Computed values

HgZnS2 [P3m1], P3m1 order with 12% unlike pairs; LDA (remark: doubtful: it includes the strain energy of another functional's geometry); energy relative to the P3m1 ordering with 25% unlike pairs: -0.873 meV/atom
cubic perovskite PbSnO3 [Pm-3m]; LDA; Hill-averaged shear modulus G$_H$: 92.50 GPa; polycrystalline Young's modulus (Hill): 237.2 GPa; elastic modulus C$_{11}$: 329.3 GPa; elastic modulus C$_{12}$: 107.4 GPa; elastic modulus C$_{44}$: 81.88 GPa